beta-bismuth monoiodide | r²SCAN+rVV10 | mass density: 6.89 g/cm3 | formation energy with respect to competing phases: 12 meV atom⁻¹ | cohesive energy: 2.33 eV/atom
SnHfSr2O6 (space group R-3, no. 148) | r²SCAN | mass density: 7.00 g/cm3 | formation energy with respect to competing phases: -5 meV atom⁻¹ | cohesive energy: 6.10 eV/atom
SrAu2GaSi (space group P4/nmm) | r²SCAN | mass density: 9.09 g/cm3 | formation energy with respect to competing phases: 64 meV atom⁻¹ | cohesive energy: 3.75 eV/atom | density of states at the Fermi level: 0.39 per eV per atom
Ba3LuSb2O9 (space group I4/mmm) | r²SCAN | mass density: 7.27 g/cm3 | formation energy with respect to competing phases: 23 meV atom⁻¹ | cohesive energy: 5.44 eV/atom
HgMgO2 (space group R-3m, no. 166) | r²SCAN | mass density: 8.00 g/cm3 | formation energy with respect to competing phases: -2 meV atom⁻¹ | cohesive energy: 3.65 eV/atom
Ca3Zn2 (space group P4/mbm) | r²SCAN | mass density: 2.91 g/cm3 | formation energy with respect to competing phases: 3 meV atom⁻¹ | cohesive energy: 2.04 eV/atom | density of states at the Fermi level: 0.71 per eV per atom
PbCa3N (space group Pm-3m, no. 221) | GGA-PBEsol | mass density: 4.93 g/cm3 | density of states at the Fermi level: 0.83 per eV per atom
wurtzite indium phosphide | rev-vdW-DF2 | mass density: 4.65 g/cm3 | formation energy with respect to competing phases: 6 meV atom⁻¹; vs lab value: InP (F-43m): density = 4.79 g/cm³ (300 K)
tetragonal β-bismuth oxide | r²SCAN | mass density: 8.90 g/cm3 | formation energy with respect to competing phases: 8 meV atom⁻¹ | cohesive energy: 3.89 eV/atom; vs lab value: density = 9.14 g/cm³ (β, tetragonal); Bi2O3 (P21/c): cohesive energy = 3.61 eV per atom (heats of formation)
TlSbSe2 (space group Cm) | r²SCAN+rVV10 | mass density: 6.84 g/cm3 | formation energy with respect to competing phases: 31 meV atom⁻¹ | cohesive energy: 3.00 eV/atom
Bi13O20 (space group R3, no. 146) | r²SCAN+rVV10 | mass density: 9.44 g/cm3 | formation energy with respect to competing phases: 21 meV atom⁻¹ | cohesive energy: 4.04 eV/atom
CuDyPbS3 (space group Pnma, no. 62) | r²SCAN | mass density: 6.75 g/cm3 | formation energy with respect to competing phases: -18 meV atom⁻¹; vs lab value: CuDyPbS3 (orthorhombic): density = 6.802 g/cm³ (X-ray density)
MgMnBr4 (space group R-3m) | r²SCAN+U+rVV10 | mass density: 4.13 g/cm3 | formation energy with respect to competing phases: 0 meV atom⁻¹
In2RaO4 (space group Fd-3m, no. 227) | r²SCAN | mass density: 7.44 g/cm3 | formation energy with respect to competing phases: 99 meV atom⁻¹ | cohesive energy: 4.53 eV/atom
LaLuHg2 (space group Fm-3m) | GGA-PBE | mass density: 10.79 g/cm3 | formation energy with respect to competing phases: 22 meV atom⁻¹ | cohesive energy: 2.65 eV/atom | density of states at the Fermi level: 0.93 per eV per atom
Co2CaGe2 (space group I4/mmm, no. 139) | GGA-PBE | mass density: 6.16 g/cm3 | formation energy with respect to competing phases: -52 meV atom⁻¹ | cohesive energy: 4.35 eV/atom | density of states at the Fermi level: 0.42 per eV per atom
YNiGe2 (space group Cmcm) | r²SCAN | mass density: 6.91 g/cm3 | formation energy with respect to competing phases: -16 meV atom⁻¹ | cohesive energy: 4.88 eV/atom | density of states at the Fermi level: 0.40 per eV per atom
In4CdRb2As (space group P4mm, no. 99) | r²SCAN | mass density: 5.47 g/cm3 | formation energy with respect to competing phases: 40 meV atom⁻¹ | cohesive energy: 2.19 eV/atom | density of states at the Fermi level: 0.23 per eV per atom
PdRaH3 (space group I4/mmm, no. 139) | r²SCAN | mass density: 7.63 g/cm3 | formation energy with respect to competing phases: -18 meV atom⁻¹ | cohesive energy: 3.01 eV/atom
manganese sulfide (MnS) (space group P63/mmc, no. 194) | r²SCAN+rVV10 | mass density: 4.31 g/cm3 | formation energy with respect to competing phases: -70 meV atom⁻¹ | cohesive energy: 4.38 eV/atom; vs lab value: MnS (NaCl type, Fm-3m): cohesive energy = 182.6 kcal/mol; MnS (alabandite, Fm-3m): density = 4.0546 g/cm³ (X-ray)
GaInSe2 (space group R3m, no. 160) | r²SCAN+rVV10 | mass density: 5.30 g/cm3 | formation energy with respect to competing phases: 28 meV atom⁻¹ | cohesive energy: 3.41 eV/atom
BaMnSn (space group P4/nmm) | r²SCAN+rVV10 | mass density: 5.63 g/cm3 | cohesive energy: 3.60 eV/atom | density of states at the Fermi level: 0.085 per eV per atom
Y3Mg4Ru2 (space group I4/mmm) | GGA-PBEsol | mass density: 4.71 g/cm3 | density of states at the Fermi level: 0.53 per eV per atom
SnRbF3 (space group Pmmn, no. 59) | r²SCAN | mass density: 3.99 g/cm3 | formation energy with respect to competing phases: 2 meV atom⁻¹ | cohesive energy: 4.03 eV/atom
Tl4SnO4 (space group I41/a) | r²SCAN | mass density: 7.33 g/cm3 | cohesive energy: 3.50 eV/atom
silver bismuth telluride (AgBiTe2) (space group Fdd2, no. 43) | r²SCAN+D4 | mass density: 7.87 g/cm3 | formation energy with respect to competing phases: 68 meV atom⁻¹; vs lab value: AgBiTe2 (phase not stated): density = 8.14 g/cm³ (X-ray density)
lead orthosilicate (Pb2SiO4) (space group Cm, no. 8) | r²SCAN | mass density: 6.12 g/cm3 | formation energy with respect to competing phases: 65 meV atom⁻¹; vs lab value: Pb2SiO4 (P2/m): density = 7600 kg/m³, or 7.6 g/cm³
Zn8CdMo (space group P-3m1, no. 164) | r²SCAN | mass density: 8.14 g/cm3 | cohesive energy: 1.80 eV/atom | density of states at the Fermi level: 0.252 per eV per atom
InCa3N (space group Pm-3m, no. 221) | GGA-PBEsol | mass density: 3.56 g/cm3 | density of states at the Fermi level: 0.65 per eV per atom
Tl2Cu2Se3 (space group I4/mmm) | r²SCAN | mass density: 7.79 g/cm3 | formation energy with respect to competing phases: 47 meV atom⁻¹ | cohesive energy: 3.08 eV/atom | density of states at the Fermi level: 0.65 per eV per atom
Ni8Ta8GeSi7 (space group Pm, no. 6) | r²SCAN | mass density: 11.09 g/cm3 | formation energy with respect to competing phases: 218 meV atom⁻¹ | cohesive energy: 6.19 eV/atom | density of states at the Fermi level: 0.52 per eV per atom
β-tin selenide | rev-vdW-DF2 | mass density: 6.13 g/cm3 | formation energy with respect to competing phases: 10 meV atom⁻¹; vs lab value: SnSe (orthorhombic, Pnma): density = 6.179 g/cm³ (300 K)